Calculated properties

We ran r²SCAN on YCo2Si2 (I4/mmm, no. 139) and found that its ρ is 6.05 g/cm^3, its energy relative to competing phases is -95 meV/atom, its atomisation energy per atom is 5.34 eV/atom and its D(EF) is 0.42 per eV per atom.

When defect chalcopyrite CdAl2S4 (I-4) is calculated with HSE, the calculated smallest valence-to-conduction band separation at the same k-point is 3.95 eV, the ρ is 3.03 g/cm^3 and the energy relative to competing phases is -34 meV/atom. Measurements on it find a band gap of 4.2 eV (tetragonal, approximate) and a density of 3.06 g/cm³ (thiogallate).